1. PbHg2Zn2Se5 (I-4m2): HSEsol average electron effective mass 0.15 m0
2. Al2 C1 S1 (I$\bar{4}$2d, No. 122): DFT-PBEsol average electron effective mass 0.32 m0
3. Al2 Ga2 In1 N5 (R3m, No. 160): optB88-vdW average electron effective mass 0.19 m0
4. Sr2LaNbO6 (C2/m): AM05 (remark: doubtful) average electron effective mass 0.86 m0
5. C1 N1 Na1 O1 (R3m, No. 160), pressure: 5 GPa: DFT (LDA) average electron effective mass 0.62 m0
6. Br6 Cd1 Cs2 Sn1 (Fm$\bar{3}$m, No. 225): DFT-r2SCAN average electron effective mass 0.25 m0
7. Al4 As1 P2 Sb1 (P3m1, No. 156): M11-L average electron effective mass 0.39 m0
8. Br5 Na2 S1 Ta1 (I4mm, No. 107): TASK (remark: doubtful) average electron effective mass 1.33 m0